Computed values

crystal	space group	system	theory	result
rhombohedral YLuAl2O6	R-3	keeping the YScAl2O6 lattice	GGA-PBEsol	static permittivity 16
trigonal ordered In0.375Ga0.625Sb	P3m1	-	PET-OMat-S (machine-learned potential)	elastic constant C44 18.78 GPa; Poisson's ratio (Hill average) 0.269; Vickers hardness (empirical estimate) 3.259 GPa; longitudinal speed of sound in a polycrystal 3.583 km/s; transverse speed of sound in a polycrystal 2.014 km/s; elastic Debye temperature 209.0 K